DFT results

formula; space group; case; method; remark; result
tetragonal FeSn2; I4/mcm; -; PBEsol; -; "shear modulus 71 GPa; Young's modulus 175 GPa"
Al2SnTe; I-42d; -; r2SCAN+rVV10; -; theoretical least direct gap 1.41 eV
trigonal La4Te2Br3; P-3m1; -; optB86b-vdW; -; "density 5.94 g/cm³; energy above competing phases 47 meV/atom; states at Fermi level 0.71 per eV per atom"
orthorhombic VMo5; Cmmm; -; r2SCAN; -; "density 9.64 g/cm³; energy above competing phases -2 meV/atom; cohesive energy 5.53 eV/atom; states at Fermi level 0.48 per eV per atom"
hexagonal K6Na3AlSb4; P6_3/mmc; -; r2SCAN+rVV10; -; net moment 0.00 μB/atom
LuAlO3 perovskite; -; compare: mixture; PBEsol against the same mixture relaxed again; -; energy in PBEsol above the mixture of its competing phases -9 meV per atom
rhombohedral ZrNb7; R-3m; -; r2SCAN; -; net moment 0.00 μB/atom
hexagonal UNiZn; P-62m; (11-21) facet; the study of a molecule's splitting in DFT (r2SCAN, on a path from the gas that only a learned potential relaxed); on the NiZn side of (11−21); barrier to splitting gaseous H2S in r2SCAN 0.00 eV
orthorhombic CaPdBi; Pnma; -; r2SCAN+rVV10; -; bulk modulus 69 GPa
Nb2Si; I4/mcm; -; PBEsol; -; energy of formation -0.63 eV/atom
hexagonal Mn4Sb3Te; P-6m2; (0001) facet; r2SCAN; -; surface energy 0.52 J/m2
tetragonal Zn2SnSiP4; I-4; (110) facet, atoms: as cut, against: water; r2SCAN+rVV10; -; "semilocal ionisation energy 5.38 eV; semilocal electron affinity 3.95 eV; margin for making hydrogen at pH 7 without a hybrid 0.07 eV; margin for making oxygen at pH 7 without a hybrid 0.13 eV; limiting margin for splitting neutral water without a hybrid 0.07 eV"